## 4H-SiC, complex formed by a vacancy on the Si sublattice and vanadium incorporated on the Si sublattice, global-minimum configuration found for each charge state
HSE06 results
remark: the spin is unsure; not checked against measurements
change in formation energy at a hydrostatic volume change of -1.5% (charge -2, Fermi level at the valence band top): 92 meV
change in formation energy at a hydrostatic volume change of +1.5% (charge -2, Fermi level at the valence band top): -106 meV
change in formation energy at -2% biaxial strain in the (001) plane (charge -2, Fermi level at the valence band top): 148 meV
change in formation energy at +2% biaxial strain in the (001) plane (charge -2, Fermi level at the valence band top): -671 meV
change in formation energy at -1% strain under uniaxial stress along [100] in the most favourable orientation (charge -2, Fermi level at the valence band top): -97 meV
change in formation energy at +1% strain under uniaxial stress along [100] in the most favourable orientation (charge -2, Fermi level at the valence band top): -184 meV

## monoclinic Ga$_2$O$_3$, $\mathrm{Zr_{Ga}}$-$\mathrm{Li_{Ga}}$, global-minimum configuration found for each charge state
HSE06 results
remark: the supercell may bias an open shell's anisotropy; not checked against measurements
change in formation energy at a hydrostatic volume change of -1.5% (charge +1, Fermi level at the valence band top): 178 meV
change in formation energy at a hydrostatic volume change of +1.5% (charge +1, Fermi level at the valence band top): -182 meV
change in formation energy at -2% biaxial strain in the (001) plane (charge +1, Fermi level at the valence band top): 345 meV
change in formation energy at +2% biaxial strain in the (001) plane (charge +1, Fermi level at the valence band top): -330 meV
change in formation energy at -1% strain under uniaxial stress along [100] (charge +1, Fermi level at the valence band top): 58 meV
change in formation energy at +1% strain under uniaxial stress along [100] (charge +1, Fermi level at the valence band top): -58 meV

## HfSiO4 (I41/amd), Al on Si's site next to B on Si's site, in its lowest form at each charge
HSE06 results
remark: the pair may not be bound; not checked against measurements
change in formation energy at a hydrostatic volume change of -1.5% (charge -2, Fermi level at the valence band top): -20 meV
change in formation energy at a hydrostatic volume change of +1.5% (charge -2, Fermi level at the valence band top): 7 meV
change in formation energy at -2% biaxial strain in the (001) plane (charge -2, Fermi level at the valence band top): -116 meV
change in formation energy at +2% biaxial strain in the (001) plane (charge -2, Fermi level at the valence band top): 24 meV
change in formation energy at -1% strain under uniaxial stress along [100] in the most favourable orientation (charge -2, Fermi level at the valence band top): -26 meV
change in formation energy at +1% strain under uniaxial stress along [100] in the most favourable orientation (charge -2, Fermi level at the valence band top): 11 meV

## rhombohedral LaAlO$_3$, point defect $\mathrm{Sb_{Al}}$, global-minimum configuration found for each charge state
HSE06 results
remark: rough, as the host's stress is far from linear; not checked against measurements
change in formation energy at a hydrostatic volume change of -1.5% (charge +2, Fermi level at the valence band top): 225 meV
change in formation energy at a hydrostatic volume change of +1.5% (charge +2, Fermi level at the valence band top): -216 meV
change in formation energy at -2% biaxial strain in the (001) plane (charge +2, Fermi level at the valence band top): 517 meV
change in formation energy at +2% biaxial strain in the (001) plane (charge +2, Fermi level at the valence band top): -274 meV
change in formation energy at -1% strain under uniaxial stress along [100] (charge +2, Fermi level at the valence band top): 208 meV
change in formation energy at +1% strain under uniaxial stress along [100] (charge +2, Fermi level at the valence band top): 12 meV

## cubic BAs, point defect $\mathrm{Be_{B}}$, global-minimum configuration found for each charge state
HSE06 results
remark: not checked against measurements
change in formation energy at a hydrostatic volume change of -1.5% (charge -1, Fermi level at the valence band top): 73 meV
change in formation energy at a hydrostatic volume change of +1.5% (charge -1, Fermi level at the valence band top): -74 meV
change in formation energy at -2% biaxial strain in the (001) plane (charge -1, Fermi level at the valence band top): 34 meV
change in formation energy at +2% biaxial strain in the (001) plane (charge -1, Fermi level at the valence band top): -348 meV
change in formation energy at -1% strain under uniaxial stress along [110] (charge -1, Fermi level at the valence band top): -35 meV
change in formation energy at +1% strain under uniaxial stress along [110] (charge -1, Fermi level at the valence band top): -85 meV

## Si, $\mathrm{Bi_{Si}}$-$\mathrm{Au_{Si}}$, global-minimum configuration found for each charge state
HSE06 results
remark: the spin is unsure
change in formation energy at a hydrostatic volume change of -1.5% (charge +1, Fermi level at the valence band top): 172 meV
change in formation energy at a hydrostatic volume change of +1.5% (charge +1, Fermi level at the valence band top): -170 meV
change in formation energy at -2% biaxial strain in the (001) plane in the most favourable orientation (charge +1, Fermi level at the valence band top): 99 meV
change in formation energy at +2% biaxial strain in the (001) plane in the most favourable orientation (charge +1, Fermi level at the valence band top): -304 meV
change in formation energy at -1% strain under uniaxial stress along [110] in the most favourable orientation (charge +1, Fermi level at the valence band top): 39 meV
change in formation energy at +1% strain under uniaxial stress along [110] in the most favourable orientation (charge +1, Fermi level at the valence band top): -79 meV

## zircon (ZrSiO$_4$), $\mathrm{P_{Si}}$-$\mathrm{P_{Si}}$, global-minimum configuration found for each charge state
HSE06 results
remark: not checked against measurements
change in formation energy at a hydrostatic volume change of -1.5% (charge 0): 61 meV
change in formation energy at a hydrostatic volume change of +1.5% (charge 0): -75 meV
change in formation energy at -2% biaxial strain in the (001) plane (charge 0): 22 meV
change in formation energy at +2% biaxial strain in the (001) plane (charge 0): -87 meV
change in formation energy at -1% strain under uniaxial stress along [100] in the most favourable orientation (charge 0): 2 meV
change in formation energy at +1% strain under uniaxial stress along [100] in the most favourable orientation (charge 0): -17 meV

## beta-Si$_3$N$_4$ (P6$_3$/m), $\mathrm{P_{Si}}$-$\mathrm{Hf_{Si}}$, global-minimum configuration found for each charge state
HSE06 results
remark: not checked against measurements
change in formation energy at a hydrostatic volume change of -1.5% (charge +1, Fermi level at the valence band top): 212 meV
change in formation energy at a hydrostatic volume change of +1.5% (charge +1, Fermi level at the valence band top): -210 meV
change in formation energy at -2% biaxial strain in the (001) plane (charge +1, Fermi level at the valence band top): 358 meV
change in formation energy at +2% biaxial strain in the (001) plane (charge +1, Fermi level at the valence band top): -420 meV
change in formation energy at -1% strain under uniaxial stress along [100] in the most favourable orientation (charge +1, Fermi level at the valence band top): 6 meV
change in formation energy at +1% strain under uniaxial stress along [100] in the most favourable orientation (charge +1, Fermi level at the valence band top): -151 meV